First-principles data

Crystal & Case & Theory & Remark & Result \\
\hline
GaF₃ (011̄2) with one GaF₃ unit added & reaction Ga* + 3 F* + CH4(g) → GaF2(CH3)(g) + HF(g) at the added Ga atom (originally bonded to 6 F), 2.01 nm² surface cell & ωB97M-V//r2SCAN+rVV10 & r2SCAN+rVV10 missed its lab check on which materials etch & total reaction energy per atom removed 3.28 eV \\
a-Si₃N₄ with 4.3 NH₂/nm² and 4.3 NH/nm² & reaction Mo(MeCp)(CO)2(NO) → Mo(MeCp)(CO)(NO)* + CO (Mo(MeCp)(CO)2(NO) = dicarbonyl(methylcyclopentadienyl)(nitrosyl)molybdenum), 1.16 nm² supercell & r2SCAN+rVV10 & one patch of a glass that a learned potential made; the slab has a lower form & Mo–N separation at the saddle point for the bond that forms 2.22 Å; Mo–C separation at the saddle point for the bond that breaks 2.54 Å; lower bound on ν_imag of the transition state 198 cm-1; zero-point energy correction to the transition-state energy relative to the separated reactants -0.01 eV \\
P–Cd pair (neutral atoms, isolated) & CM-frame energies, classical scattering off the repulsive wall of the lowest electronic state found & scalar-relativistic CCSD(T) & not checked against measurements; a point of its curve is missing & momentum-transfer cross section at 100 eV 3.82 Å²; momentum-transfer cross section at 300 eV 2.35 Å² \\
P + OH dissociation channel of the isolated P(OH) molecule & - & CCSD(T)//ωB97X-D3(BJ) & not checked against measurements & bond cleavage energy at 0 K 3.63 eV \\